| Crystal | Symmetry | System | Theory | Remark | Result |
|---|---|---|---|---|---|
| Na7TaMo4Tc3O24 | P1 | - | r2SCAN+U | - | E_f -2.1 eV per atom |
| SnMo2O7 | Pnna | - | r2SCAN+rVV10 | - | average volume per atom 12 Å³/atom |
| CdZn3Si4As8 | P-4 | - | HSE06 | - | E_f -0.2 eV per atom |
| Cr(BF4)F | C2/c | - | r2SCAN+U | - | E_f -2.9 eV per atom |
| K3Mn5Al2TiO16 | P-1 | - | r2SCAN+rVV10 | - | average volume per atom 12 Å³/atom |
| TiPt6In | Fm-3m | - | r2SCAN | - | E_f -0.7 eV per atom |
| Cr(BF4)2 | P42/m | - | r2SCAN+U+rVV10 | - | ρ 2.91 g/cm3; E_compound − E_competing phases 105 meV per atom |
| SmPt3Al9 | R32 | - | PBEsol | 4f moments left out | net magnetization 0.0 μB per atom |
| Mn4Co4Ni | P-3m1 | - | r2SCAN | - | bulk modulus B 138 GPa |
| CrZn3P4 | P2_1/c | - | r2SCAN+rVV10 | - | average volume per atom 17 Å³/atom |
| Ni11Ir | P-62m | - | r2SCAN | - | net magnetization 0.7 μB per atom |
| U2FeIr3 | P63/mmc | - | r2SCAN | - | bulk modulus B 192 GPa |
| Ni4Co3V9B18N18Cl32 | Cm | - | HSE06 | - | theoretical smallest direct gap 2.28 eV |
| ZrSe4 | C2/c | - | r2SCAN+rVV10 | - | theoretical smallest direct gap 0.58 eV |
| BiSbF | R-3m | - | r2SCAN+rVV10 | - | net magnetization 0.0 μB per atom |
| CsNa2YBi2 | P2/c | - | r2SCAN | - | net magnetization 0.0 μB per atom |
| Y2NiSiO6 | P2_1/c | - | HSE06 | - | average volume per atom 10 Å³/atom |
| CuCd2O3 | C2/c | - | r2SCAN+U | - | modulus of elasticity in shear 48 GPa; elastic modulus (E) 129 GPa |
| Pt2In3Al2 | Immm | - | r2SCAN | - | E_f -0.6 eV per atom |
| Be2BO2(BO3) | Ima2 | - | HSE06 | - | theoretical E_gap 7.2 eV |
| D03 Fe3Ni | - | double counting: fixed, bands: r2scan, kelvin: 600 | r2SCAN+DMFT at 600 K with a fixed double counting | - | smaller of the magnetic-ion shares of the valence and conduction band edge states in DMFT, taken as 0 when no gap exists or a wide band sets it 0.00 %; mean long-time local moment on iron in dynamical mean-field theory 1.95 Bohr magnetons |
| VMo2MnB8 | R3m | - | PBEsol | - | bulk modulus B 301 GPa |
| NbWS5 | P1 | - | r2SCAN+rVV10 | - | average volume per atom 20 Å³/atom |
| Mo2O5 | P-1 | - | r2SCAN+U | - | modulus of elasticity in shear 30 GPa; elastic modulus (E) 73 GPa |